{"compound": "WMoTe4", "space_group": "P2_1/m", "system": "uniaxial [010] strain of -1.2%", "method": "r²SCAN+D3(BJ)", "cell volume per atom [Å3/atom]": 25.9}
{"compound": "Y3In5N8", "space_group": "Cmm2", "system": "(001) plane strained biaxially by +2.4%", "method": "GLLB-SC", "effective mass of electrons [m_e]": 0.19}
{"compound": "Eu2SnO4", "space_group": "P4_2/ncm", "method": "PBE+U", "magnetization M [μB per atom]": 2.00}
{"compound": "Al3PAs2", "space_group": "P3m1", "method": "GGA-PBE", "a-axis length [Å]": 4.002, "c-axis length [Å]": 19.60, "ρ [g/cm3]": 3.197, "average nearest-neighbor distance [Å]": 2.433, "distance from aluminum to the closest atom in its first coordination shell [Å]": 2.389, "longest Al–neighbour distance in the first coordination sphere [Å]": 2.481}